Computed values

crystal, space group, system, functional, remark, result
YH, "P42/mmc, no. 131", -, r2SCAN+rVV10, -, D_calc 4.35 g/cm³; formation energy ΔEcp relative to the most competing phases 30 meV per atom; cohesive energy of the solid 3.93 eV/atom; DOS at the Fermi level 0.61 per eV per atom
La2O2Se, "P-3m1, no. 164", -, r2SCAN+rVV10, -, net spin moment 0.00 μB/atom
Cd2ZnCl6, P-31m, -, r2SCAN+D4, -, D_calc 4.13 g/cm³; formation energy ΔEcp relative to the most competing phases 68 meV per atom
AcTlTe2 (111), "Fm-3m, no. 225", "same orientation, cut at a different position", r2SCAN+rVV10, -, specific surface energy 0.53 J m-2
CuAgS (130), "Cmcm, no. 63", -, RPBE, relaxed again to a c axis 6% longer than its try's, ΔE_H (RPBE) 0.92 eV
YRbO2, "I-42d, no. 122", -, r²SCAN, -, net spin moment 0.00 μB/atom
CH3/H/SH-terminated Si(111) (1:1:1) at a strain of +2%, -, -, GGA-PBEsol, counted from the hydrogen-terminated face, change in surface stress (Δf) 0.0735 N/m
"ZrN on 1.8 nm HfO2 and 0.7 nm SiO2, cap plane with 1 Zr, oxygen plane with 3 N, contact plane with 4 Hf, second plane with 4 C", -, -, GGA-PBEsol, -, interfacial separation energy 7.43 J m-2
HoK2Cl5 (101), "Pnma, no. 62", -, r2SCAN+rVV10, -, adsorption energy of CO calculated with this run's functional -0.33 eV
BaLa2BeO5, I4/mcm, -, r²SCAN, -, ΔHf -3.33 eV/atom
Pt3P2 (011), "Pccn, no. 56", -, r²SCAN, -, workfunction 5.33 eV
HfLu2O4I2, "I4/mmm, no. 139", -, r2SCAN+D4, -, D_calc 8.47 g/cm³; formation energy ΔEcp relative to the most competing phases 67 meV per atom
Nb3Os2CuSn3, Cc, (110) surface, r²SCAN, may be polar, specific surface energy 1.92 J m-2
cubic HfSrO3, -, -, "an optimally tuned hybrid (PBE-based, with a spin-orbit correction)", -, theoretical Eg^dir − Eg (optimally tuned hybrid) 0.18 eV
"Si: silicon with 2 B added and 3 Si removed, structure c658bd", -, -, PBEsol, -, ΔE vs. initial structure -0.21 eV
Bi2TlO4Cl (001), "P4/mmm, no. 123", -, r2SCAN+rVV10, -, electron affinity χ from a semilocal functional 5.19 eV; ionisation energy I at the semilocal level 6.89 eV